DFT results

Hf5Mn4Cu (space group P4/mmm, no. 123), -1.2% uniaxial strain along [110] by PBEsol+DMFT -> largest lasting moment of a d shell in the paramagnet 0.780 μB, largest instantaneous moment of a d shell 2.036 μB, mass enhancement of the quasiparticles 1.461
MoCrPt6 (space group P4/mmm, no. 123) by PBEsol+DMFT -> largest lasting moment of a d shell in the paramagnet 3.944 μB, largest instantaneous moment of a d shell 4.093 μB
HfNi7 (space group P-6m2, no. 187) by PBEsol+DMFT -> largest lasting moment of a d shell in the paramagnet 0.285 μB, largest instantaneous moment of a d shell 1.049 μB, mass enhancement of the quasiparticles 1.825
MnAu5Sb (space group P4/mmm, no. 123) by PBEsol+DMFT -> largest lasting moment of a d shell in the paramagnet 3.980 μB, largest instantaneous moment of a d shell 4.056 μB